Simulation summary

formula & space group & system & functional & remark & work function [eV] \\
\hline
BaPt2AsSb(010) surface & P21/m & 9.3 Å film & r²SCAN-L & doubtful: the cells may differ in a second way, such as a distortion that only some of them made, so their differences needn't come from the stated change & 3.65 \\